Calculated properties

Compound & Space group & System & Method & Remark & Result \\
\hline
Si dangling-bond defect of the Si_2O≡Si type near the interface of SiO$_{2}$ on Si(001) & - & 1.2 Å into the Si from interface 1, total charge 0, reaction: Si-H + HF → Si-F + H2 & r2SCAN & one path at one site in one model; the reactants have a lower arrangement; not checked against measurements & energy of the initial state relative to the neutral passivated site alone and HF in the gas -0.04 eV \\
surface reaction CH$_{3}$CHC(O)CHCHCHCH(ads) + O(ads) → CH$_{3}$CHC(O)CHCHCHC(ads) + OH(ads) on Rh(111) & - & - & harmonic transition-state theory on optB88-vdW//rev-vdW-DF2 & the same calculation in rev-vdW-DF2 missed its lab check on barriers & log10 of the forward rate constant in s⁻¹ (200 °C, per site at unit coverages) 0.7; log10 of the forward rate constant in s⁻¹ (300 °C, per site at unit coverages) 3.0; log10 of the forward rate constant in s⁻¹ (400 °C, per site at unit coverages) 4.6; log10 of the backward rate constant in s⁻¹ (300 °C, per site at unit coverages) 4.1 \\
IrSi & Pnma & freestanding 0.42-nm-diameter nanowire oriented along the [001] direction, 6-atom Ir$_{3}$Si$_{3}$ repeat unit & PBEsol on rescaled r2SCAN geometries & not checked against measurements; partly reconstructed from the ideal cut & excess energy over the bulk crystal (0 K) 2.047 eV/atom; excess energy per nominal surface area (0 K) 2.42 J/m² \\
ReGa3 & P42/mnm & r2SCAN structure & LAK + Boltzmann transport with a constant mean free path & the same calculation in r2SCAN missed its lab check & apparent carrier density from the size of the mean Hall coefficient at 295 K 1.83 ×10²² cm⁻³; Hall mobility at 295 K per nm of mean free path 1.08 cm²/(V s) \\
amorphous InGaO_x (In/Ga = 1/5) & - & In atom (bonded to 6 O; 2.85 Å from the defect) at interstitial H (charge -1; as a hydroxyl; nearest metals Ga at 2.5 Å, In at 2.5 Å, Ga at 2.5 Å, Ga at 2.8 Å and In at 2.9 Å) & r2SCAN & not checked against measurements; a learned potential made the glass; metals trap two of the electrons, and in HSE06 such forms are almost never as stable as charge +1; without the cell's charged background, about 0.2 eV higher per unit of positive charge; with the core hole its sign may differ & initial-state In 1s binding-energy shift (relative to its element's mean in the defect-free film) 0.23 eV; initial-state In 1s binding-energy shift (relative to the same atom without the defect) 0.12 eV \\
fivefold site of GaF$_{3}$(01$\bar{1}$2) & - & reaction Ga(OCH3)3* → Ga vacancy + Ga(OCH3)3(g) at a top Ga atom (originally bonded to 5 F), 2.01 nm² surface cell & ωB97M-V//r2SCAN+rVV10 & not checked against measurements; a state may be metastable & desorption energy of the etch product 4.93 eV \\
wurtzite Al$_{0.75}$Sc$_{0.25}$N with Be on 18.8% of the cation sites and compensating vacancies on 6.25% of the N sites & - & single-domain, fully relaxed Al$_{27}$Sc$_{12}$Be$_{9}$N$_{45}$ supercell, one special quasi-random structure & r2SCAN+rVV10 & this method missed its lab check & piezoelectric constant d33 27.6 pm/V; piezoelectric constant d31 -9.9 pm/V; piezoelectric constant d15 -1.1 pm/V; piezoelectric constant d33,f of a clamped film (along c) 14.27 pm/V \\
amorphous InGaZnO_x (In/Ga/Zn molar ratio 2/1/1) & - & O atom (neighbours Zn at 2.05 Å (which has 4 O), In at 2.15 Å (6 O), In at 2.17 Å (6 O), In at 2.20 Å (3 O); 3.39 Å from the defect) at an O vacancy (charge 0; the missing O was bonded to 1 In and 2 Ga; nearest metals In at 1.5 Å, Ga at 1.7 Å, Ga at 2.8 Å, Zn at 3.2 Å and Zn at 3.3 Å) & r2SCAN ΔSCF & not checked against measurements; a learned potential made the glass & core-level O 1s binding-energy shift (relative to its element's mean in the defect-free film) -0.19 eV \\
the gas-phase reaction NiCl2 + NH3 → NiCl(NH2) + HCl & - & - & ωB97M-V//PBE0-D3(BJ) & not checked against measurements & reaction enthalpy at 298 K 83.2 kJ/mol; Gibbs energy of reaction at 298 K and 1 bar 80 kJ/mol; Gibbs energy of reaction at 500 K and 1 bar 77 kJ/mol; Gibbs energy of reaction at 700 K and 1 bar 73 kJ/mol \\
gas-phase ligand exchange Al(CH3CH(CH3)O)(CH3)2 + BH3 → AlH(CH3)2 + BH2OCH(CH3)2 & - & - & CCSD(T)//ωB97X-D3(BJ) & not checked against measurements & reaction enthalpy at 298 K -11.4 kJ/mol \\
α-quartz SiO$_{2}$(0001) at a coverage of 9.7 F nm⁻² & - & etch step (*O)SiF3 + HF(g) + HF(g) → *OH + HF(g) + SiF4(g) (HF breaking the last Si-O back bond, with a second HF as the proton's relay; once the site has reacted with 1 HF), 1.44 nm² surface cell & RPBE//r2SCAN+rVV10 & not checked against measurements & reaction energy (from the separated reactants to the separated products) -0.73 eV; reaction energy (from the separated reactants to the adsorbed products, before desorption) -0.57 eV; desorption energy of both gaseous products -0.15 eV \\
slab model of the orthorhombic Pca21 ZrO$_{2}$ (111) surface (free-standing, 5 cation layers) & - & polar axis along c, 3 HCl adsorbed on each surface per 46 Å² cell & r2SCAN+rVV10 & not checked against measurements; it may have no barrier to the lower form; sensitive to the arrangement of H; only metastable; the k-mesh can miss a band edge & ionisation energy (polarization's positive face) 5.99 eV; ionisation energy (polarization's negative face) 8.00 eV; electron affinity (polarization's positive face) 3.58 eV; electron affinity (polarization's negative face) 5.59 eV; computed band gap (counting any surface states) 2.4 eV \\